transition-state theory on optB88-vdW//r²SCAN+rVV10 run on methylated amorphous SiO₂ with 2.8 Si-CH₃/nm² and 1.4 OH/nm² (model of SiOCH), reaction Ru(tmm)(CO)3 → Ru(tmm)(CO)2* + CO (Ru(tmm)(CO)3 = tricarbonyl(trimethylenemethane)ruthenium) at a full inhibitor layer of butylphosphonic acid (bound by BuPO3H2 + OH* → PC4H10O3* + H2O; 0.7 per nm²), 1.45 nm² supercell, gas pressure 10 Pa (remark: not checked against measurements; one patch of a glass that a learned potential made; the slab may have a lower form; with estimated vibrations) finished: log10 of the net rate per site in s⁻¹, ignoring competing reactions (150 °C) = -13.7, log10 of the net rate per site in s⁻¹, ignoring competing reactions (250 °C) = -11.2, log10 of the net rate per site in s⁻¹, ignoring competing reactions (350 °C) = -9.4